Simulation summary

[r2SCAN + Boltzmann transport with a constant mean free path] zirconium iridium boride (ZrIr3B4) in P63/m, hexagonal, DFT-r2SCAN optimised crystal structure (remark: this method missed its lab check; so anisotropic that a polycrystal's value can lie far from the mean): normal Hall coefficient at 295 K (low field along a, negative for n-type conduction) = -5.08 ×10⁻¹⁰ m³/C, low-field ordinary Hall coeff. (295 K, B ∥ c, n-type negative) = 2.67 ×10⁻¹⁰ m³/C, low-field ordinary Hall constant at 295 K, averaged over field directions (positive if hole-like) = -2.50 ×10⁻¹⁰ m³/C
[r2SCAN+SOC + Boltzmann transport with a constant mean free path] Y3PbC in Pm-3m, r2SCAN structure (remark: the same calculation in r2SCAN missed its lab check): weak-field ordinary Hall coefficient at 295 K = -6.62 ×10⁻¹⁰ m³/C
[HSE06 + Boltzmann transport with a constant relaxation time] intermetallic Hf5CuPb3 in P63/mcm, hexagonal, DFT-r2SCAN optimised crystal structure (remark: the same calculation in r2SCAN missed its lab check on Hall coefficients for a constant mean free path; a component's sign depends on the scattering that is assumed; may not be converged; so anisotropic that a polycrystal's value can lie far from the mean): normal Hall coefficient at 295 K (low field along a, negative for n-type conduction) = -1.68 ×10⁻¹⁰ m³/C, low-field ordinary Hall coeff. (295 K, B ∥ c, n-type negative) = -2.76 ×10⁻¹⁰ m³/C, low-field ordinary Hall constant at 295 K, averaged over field directions (positive if hole-like) = -2.04 ×10⁻¹⁰ m³/C
[r2SCAN + Boltzmann transport with electron-phonon scattering] intermetallic Hf2Ga in I4/mcm, tetragonal (remark: this method missed its lab check on Hall coefficients for a constant mean free path): normal Hall coefficient at 295 K (low field along a, negative for n-type conduction) = 1.02 ×10⁻¹⁰ m³/C, low-field ordinary Hall coeff. (295 K, B ∥ c, n-type negative) = 4.92 ×10⁻¹⁰ m³/C, low-field ordinary Hall constant at 295 K, averaged over field directions (positive if hole-like) = 2.32 ×10⁻¹⁰ m³/C, Hall mobility μH limited by electron-phonon scattering (T = 295 K, from orientationally averaged quantities) = 6.4 cm² V⁻¹ s⁻¹